V3OF5 (C2/m, no. 12) by r²SCAN+U -> mean Bader charge on vanadium atoms 1.75 e, mean Bader charge on oxygen atoms -1.24 e, mean Bader charge on fluorine atoms -0.80 e
SmIr2B2 (Fddd, no. 70) by r2SCAN -> mean Bader charge on samarium atoms 1.72 e, mean Bader charge on iridium atoms -0.93 e, mean Bader charge on boron atoms 0.07 e
Ti2NiRu (P4/mmm, no. 123) by r2SCAN -> ⟨ε_2^inter⟩ (800–2500 nm) 39
Na3VOS3 (Cmc2_1, no. 36) by r2SCAN -> electron DOS mass m_de 7.9 m_0, effective density of states in the conduction band at room temperature 5.6e+20 cm^-3, ΔE to next CB 0.00 eV, m_h* 4.6 m_0, effective hole mass for density of states calculations 3.7 m_0, valence band effective density of states N_v at room temperature 1.8e+20 cm^-3
C20H12CuN2O4 (C2/c, no. 15) by r²SCAN+rVV10 -> occupation n_2p per N atom 3.5, N 2p-band center vs. VBM (occupied states) -5.49 eV, occupation n_1s per H atom 0.7, H 1s-band center vs. VBM (occupied states) -6.21 eV, occupation n_3d per Cu atom 9.3, Cu 3d-band center vs. VBM (occupied states) -2.34 eV
CdZnO2 (Pc, no. 7) by r2SCAN -> occupation n_4d per Cd atom 9.9, Cd 4d-band center vs. VBM (occupied states) -6.95 eV, occupation n_3d per Zn atom 9.9, Zn 3d-band center vs. VBM (occupied states) -4.82 eV, occupation n_2p per O atom 5.3, O 2p-band center vs. VBM (occupied states) -2.53 eV
copper germanium sulphide (Imm2, no. 44) by r2SCAN -> 450 nm reflectance 28 %, 550 nm reflectance 27 %, 633 nm reflectance 29 %, 650 nm reflectance 29 %
KLaIn2Br6 (R3) by r²SCAN+rVV10 -> effective mass of electrons 48.00 m_0